Task: estimate the LDA result for ordered Ga0.2Al0.8Sb (No. 160) (remark: doubtful: it includes the strain energy of another functional's geometry).
Answer: formation enthalpy -0.14 eV/atom